compound, space group, method, remark, ΔE_f [eV/atom], experiment
Hf4Zr2TiIrSi8, Pm, PET-OMat-S (machine-learned potential), -, -0.7, -
InI, #63, SCAN, doubtful: it includes the strain energy of another functional's geometry, -0.6, formation enthalpy -116.4 kJ/mol (298 K)
Mg5Zn2O7, #166, MACE-MPA-0 (machine-learned potential), -, -2.4, -
ordered SnSe0.25S0.75, #221, DFT (PBEsol), -, -0.4, -
VCoCu, #107, MACE-MPA-0 (machine-learned potential), -, 0.0, -
YScAl2N4, I-4m2, r2SCAN meta-GGA, doubtful: it includes the strain energy of another functional's geometry, -1.5, -
ordered In0.25Ga0.25Al0.5, #6, DFT (PBE), doubtful: it includes the strain energy of another functional's geometry, 0.1, -
SnSi2Ge3, I-4m2, DFT-LDA, doubtful: it includes the strain energy of another functional's geometry, 0.1, -